DFT results

Q: What does r²SCAN give for YMnGe (Pnma)?
A: The largest sphere-integrated spin magnetisation is 3.84 μB and the energy of the lowest competing magnetic order relative to the lowest altermagnetic order is -26 meV per magnetic atom.

Q: What does r²SCAN+U give for Ni3(AsO4)2 (P-1)?
A: The largest sphere-integrated spin magnetisation is 1.71 μB.